Sc$_3$GeTe$_2$ in Fddd was studied in r2SCAN+rVV10, where its formation energy from the elements equals -1.28 eV per atom.
Tl3NbTe4 in I-43m was studied in r2SCAN+rVV10, where its formation energy from the elements equals -0.38 eV per atom.
Within r2SCAN+rVV10, Ag$_2$HgSnSe$_3$S in Cm is found to have a formation energy from the elements of -0.27 eV per atom.
Within r2SCAN+U, CoAs2O6 in P-31m is found to have a formation energy from the elements of -1.44 eV per atom.
Within vdW-DF3-opt2, monoclinic gallium monotelluride is found to have a formation energy from the elements of -0.32 eV per atom. In the lab, it shows a formation enthalpy of -78 kJ/mol (298 K, calorimetry).
potassium zinc orthophosphate (KZnPO$_4$) in P2$_1$ was studied in r2SCAN, where its formation energy from the elements equals -2.32 eV per atom.
Within r2SCAN+rVV10, MgMnN$_2$ in R-3m is found to have a formation energy from the elements of -0.94 eV per atom.
Within HSEsol, Bi16AlAu12La11 in P1, #1 is found to have a formation energy from the elements of -0.88 eV per atom.
Within HSE06+D3, Pb18TiSnO22 in I4 (no spin) is found to have a formation energy from the elements of -1.21 eV per atom.
Cu3TbTe3 in R-3, #148 was studied in r2SCAN, where its formation energy from the elements equals -0.61 eV per atom.
Tl$_3$V$_5$O$_{14}$ in P31m was studied in r2SCAN, where its formation energy from the elements equals -2.25 eV per atom.
Within rev-vdW-DF2, CaSn$_4$Te$_5$ in I4/mmm is found to have a formation energy from the elements of -0.58 eV per atom.
Within r2SCAN, Ba$_4$Sn$_{11}$NbO$_{16}$ in Pm is found to have a formation energy from the elements of -1.84 eV per atom.
clathrate-I Ge$_{19}$Sb$_4$I$_4$ was studied in HSEsol, where its formation energy from the elements equals -0.10 eV per atom.
InGaS3 in P61 was studied in r2SCAN, where its formation energy from the elements equals -0.80 eV per atom.
Fe$_2$VSe$_3$ in P2$_1$/m was studied in r2SCAN+rVV10, where its formation energy from the elements equals -0.58 eV per atom.